When monoclinic Te8TiZr3 (space group C2/m) is calculated with r2SCAN+D3(BJ), the unit-cell parameter a is 27.60 Å, the lattice constant b is 3.935 Å and the c is 6.800 Å.
We ran PBEsol on a (110) film of CoPt5 (about 8 Å thick ({100} on the underlying cubic axes), with Ir for the outermost Co) and found that its E_vac − EF is 5.7 eV.
When a neutral Al vacancy in Ga3AlP2Sb2 (space group C2) (32-atom cell, from the pure elements) is calculated with r2SCAN, the E_f is 3.4 eV.
When the (11-20) surface of SnZrBr6 (space group R-3) (17.1 Å film) is calculated with HISS, the conduction band minimum below the vacuum level is 4.7 eV.
When Li2CdGeSe3Te (space group Cm) is calculated with HSE06, the calculated energy gap is 2.0 eV.
We ran r2SCAN on K2Al2SeSTe2 (space group C2) and found that its calculated energy gap is 3.2 eV.
We ran non-SCC DFTB (tight binding) on orthorhombic carborundum(010) (space group Amm2) (15.7 Å film) and found that its surface formation energy is 2.0 J/m². As measured, SiC (phase not stated) has a mean surface energy of 2.8 J/m² (ceramic).
When Bi substituting for Hf (site 3 of 3) in Hf5N2 (space group P-1) (1 in 20) is calculated with r2SCAN, the substitution energy E_sub is 3.7 eV.
We ran HSE06 on a neutral selenium antisite on the sulfur site (site 1 of 2) in rhombohedral Ge5S2Se2Te (space group R3m) (40-atom cell) and found that its mean radial displacement of the defect's first coordination shell (positive outward) is 0.049 Å and its greatest distance moved by any host atom is 0.071 Å.
We ran r2SCAN on TiRh6Au2 (space group Immm) (remark: doubtful) and found that its TiRh8–TiAu8 mixing energy (I4/mmm endmembers as reference) is 22.59 meV atom⁻¹.
We ran LDA on tetragonal CuF3Tl(100) (space group I4/mcm) (8.9 Å film) (remark: doubtful: it includes the strain energy of another functional's geometry) and found that its surface formation energy is 0.4 J/m².
We ran MACE-MPA-0 (machine-learned potential) on aluminum at the silicon position (next to 6 Fe, 1 Ir and 6 Si) in rhombohedral Fe3IrSi4 (space group R3) (1 in 16) and found that its substitution energy E_sub is 0.1 eV.
When nitrogen at the carbon position in tetragonal CRu2YZn2 (space group P4/mmm) (1 in 4) is calculated with r2SCAN, the substitution energy E_sub is -0.4 eV.
We ran BEEF-vdW on a neutral Mg vacancy in Mg2NiO3 (space group P-3m1) (54-atom cell, from the pure elements) and found that its E_f is 5.5 eV.
We ran TM on a sheet of SnTiNb2S8 and found that its E_vac − EF is 5.8 eV.
When the neutral iridium vacancy in tetragonal Ir2PtZr (space group P4/mmm) (32-atom cell, from the pure elements) is calculated with PBEsol, the E_f is 2.4 eV.
We ran PBEsol on orthorhombic AlBi8Pt7Yb8 (space group Fmm2) (close pair) (remark: doubtful) and found that its average DOS within approximately ±0.4 eV of the Fermi level is 5.431 states/eV per atom and its pair interaction energy E_int (negative values indicate attraction) is 0.104 eV.
When silver at the tantalum position in trirutile nickel tantalate (25% Ag) is calculated with vdW-DF2 (remark: doubtful: the moment doesn't fit the electron count, so bands are partly filled on this k-mesh), the net spin magnetic moment per cell is 1.2 μ_B and the highest spin magnetic moment among all atomic sites is 0.854 μ_B.
We ran r2SCAN on a neutral Fe-on-Ti antisite (site 1 of 2) in Ti3FeS6 (space group P-31c) (40-atom cell) and found that its mean radial displacement of the defect's first coordination shell (positive outward) is 0.007 Å and its greatest distance moved by any host atom is 0.044 Å.
When the neutral nitrogen vacancy in rhombohedral lunar caustic (space group R-3c) (30-atom cell, from the pure elements) is calculated with r2SCAN+D3(BJ) (remark: doubtful: it includes the strain energy of another functional's geometry), the E_f is 2.7 eV.
We ran PBEsol on cubic MnTiW2(110) (space group F-43m) (4.3 Å film) and found that its E_vac − EF is 4.5 eV.
We ran PBEsol on Li3VS3Se (space group R3m) and found that its optical transition energy (median) is 4.634 eV.
When a neutral palladium antisite on the platinum site (site 2 of 2) in monoclinic Ba8Pd2Pt3 (space group C2/m) (26-atom cell, from the pure elements) is calculated with r2SCAN, the E_f is 0.7 eV.
When tetragonal Al2AsIn3Sb4(100) (space group I-4m2) (8.9 Å film) is calculated with WC, the ionization potential (IP) is 4.5 eV.
We ran vdW-DF-cx on orthorhombic Ni2Pt3Sc (space group Cmmm) (remark: doubtful: it includes the strain energy of another functional's geometry) and found that its ΔEf is -0.5 eV atom⁻¹.
When tetragonal As2Ni4Y(001) (space group P42/mnm) (9.3 Å film) is calculated with MACE-MPA-0 (machine-learned potential), the surface formation energy is 1.5 J/m².
When monoclinic AuBaBiSe3(001) (space group P21/m) (9.1 Å film) is calculated with PBEsol, the ionization potential (IP) is 5.0 eV.
When the neutral aluminum vacancy (site 5 of 6) in monoclinic AgAl6Cu2Ni (space group Cm) (30-atom cell) is calculated with optB88-vdW, the average DOS within approximately ±0.4 eV of the Fermi level is 0.227 states/eV per atom.
We ran PBEsol on cadmium at the magnesium position in tetragonal HfIr2Mg (space group P4/mmm) (1 in 8) and found that its substitution energy E_sub is 1.0 eV.
When orthorhombic Ba2Cu3O5 (space group Cmmm) is calculated with SevenNet-0 (machine-learned potential), the ΔEf is -1.4 eV atom⁻¹.
We ran HSE03 on TlAsTe2 (space group R3m) and found that its calculated minimum vertical band gap is 0.888 eV.
When the (100) surface of Ca2CdAsBi (space group Cmc21) (8.9 Å film) is calculated with HISS+SOC, the calculated minimum vertical band gap is 0.590 eV.